Simulation summary

two-atom system of uncharged Mo and Au in free space, zero of energy at infinitely separated atoms, lowest electronic state obtained; scalar-relativistic PBE0 (remark: not checked against measurements); interaction energy (1.4 Å apart) 42.15 eV; interaction energy (1.5 Å apart) 27.36 eV; interaction energy (1.6 Å apart) 17.31 eV; interaction energy (1.8 Å apart) 6.090 eV; interaction energy (2 Å apart) 1.094 eV; interaction energy (2.2 Å apart) -1.048 eV
two-atom system of uncharged F and Ir in free space, zero of energy at infinitely separated atoms, lowest electronic state obtained; scalar-relativistic ωB97M-V (remark: not checked against measurements); interaction energy (0.5 Å apart) 1022.8 eV; interaction energy (0.6 Å apart) 551.0 eV; interaction energy (0.7 Å apart) 305.6 eV
an isolated pair of neutral Br and Y atoms, lowest electronic state found, relative to the separate atoms; scalar-relativistic MP2 (remark: not checked against measurements); interaction energy (0.8 Å apart) 415.9 eV; interaction energy (0.9 Å apart) 271.4 eV; interaction energy (1 Å apart) 181.3 eV; interaction energy (1.1 Å apart) 122.2 eV; interaction energy (1.3 Å apart) 56.60 eV; interaction energy (1.4 Å apart) 37.73 eV
an isolated pair of neutral I and Cs atoms, lowest electronic state found, relative to the separate atoms; scalar-relativistic ωB97M-V (remark: not checked against measurements); interaction energy (0.35 Å apart) 10343.0 eV; interaction energy (0.4 Å apart) 7218.3 eV; interaction energy (0.45 Å apart) 5176.7 eV; interaction energy (0.5 Å apart) 3804.5 eV; interaction energy (0.6 Å apart) 2106.7 eV; interaction energy (0.7 Å apart) 1275.5 eV
two-atom system of uncharged Be and Lu in free space, zero of energy at infinitely separated atoms, lowest electronic state obtained; scalar-relativistic PBE0 (remark: not checked against measurements); interaction energy (0.45 Å apart) 626.1 eV; interaction energy (0.5 Å apart) 456.2 eV; interaction energy (0.6 Å apart) 257.9 eV; interaction energy (0.7 Å apart) 155.6 eV; interaction energy (0.8 Å apart) 96.94 eV; interaction energy (0.9 Å apart) 61.10 eV
two-atom system of uncharged Be and Mn in free space, zero of energy at infinitely separated atoms, lowest electronic state obtained; scalar-relativistic LDA (remark: not checked against measurements); interaction energy (0.8 Å apart) 44.83 eV; interaction energy (0.9 Å apart) 26.02 eV; interaction energy (1 Å apart) 15.38 eV; interaction energy (1.1 Å apart) 9.364 eV; interaction energy (1.2 Å apart) 5.851 eV; interaction energy (1.3 Å apart) 3.632 eV
two-atom system of uncharged Li and Mn in free space, zero of energy at infinitely separated atoms, lowest electronic state obtained; scalar-relativistic CCSD(T) (remark: not checked against measurements); interaction energy (0.7 Å apart) 66.66 eV; interaction energy (0.8 Å apart) 40.84 eV; interaction energy (0.9 Å apart) 25.42 eV; interaction energy (1 Å apart) 16.47 eV; interaction energy (1.1 Å apart) 11.37 eV; interaction energy (1.2 Å apart) 8.453 eV
two-atom system of uncharged Y and Te in free space, zero of energy at infinitely separated atoms, lowest electronic state obtained; scalar-relativistic r2SCAN (remark: not checked against measurements); interaction energy (1.4 Å apart) 55.04 eV; interaction energy (1.5 Å apart) 38.16 eV; interaction energy (1.6 Å apart) 25.96 eV; interaction energy (1.8 Å apart) 10.48 eV; interaction energy (2 Å apart) 2.187 eV; interaction energy (2.2 Å apart) -1.889 eV
two-atom system of uncharged S and Br in free space, zero of energy at infinitely separated atoms, lowest electronic state obtained; scalar-relativistic LDA (remark: not checked against measurements); interaction energy (1.8 Å apart) -2.186 eV; interaction energy (2 Å apart) -3.593 eV
two-atom system of uncharged Ca and Ru in free space, zero of energy at infinitely separated atoms, lowest electronic state obtained; scalar-relativistic ωB97M-V (remark: not checked against measurements); interaction energy (0.25 Å apart) 9226.6 eV; interaction energy (0.3 Å apart) 6144.7 eV; interaction energy (0.35 Å apart) 4182.1 eV; interaction energy (0.4 Å apart) 2904.1 eV; interaction energy (0.45 Å apart) 2086.8 eV; interaction energy (0.5 Å apart) 1538.3 eV
an isolated pair of neutral V and Ir atoms, lowest electronic state found, relative to the separate atoms; scalar-relativistic PBE0 (remark: not checked against measurements); interaction energy (0.7 Å apart) 689.1 eV; interaction energy (0.8 Å apart) 389.2 eV; interaction energy (0.9 Å apart) 225.4 eV
two-atom system of uncharged V and Bi in free space, zero of energy at infinitely separated atoms, lowest electronic state obtained; scalar-relativistic Hartree-Fock (remark: not checked against measurements; lacks spin-orbit coupling, which matters here); interaction energy (1.6 Å apart) 21.47 eV; interaction energy (1.8 Å apart) 10.61 eV; interaction energy (2 Å apart) 5.022 eV; interaction energy (2.2 Å apart) 2.257 eV; interaction energy (2.4 Å apart) 0.814 eV
isolated Si⁰–Si⁰ atom pair, zero of energy at infinitely separated atoms, lowest electronic state obtained; scalar-relativistic PBE0 (remark: not checked against measurements); interaction energy (0.4 Å apart) 955.9 eV; interaction energy (0.45 Å apart) 741.0 eV; interaction energy (0.5 Å apart) 551.3 eV; interaction energy (0.6 Å apart) 309.8 eV; interaction energy (0.7 Å apart) 184.3 eV; interaction energy (0.8 Å apart) 115.8 eV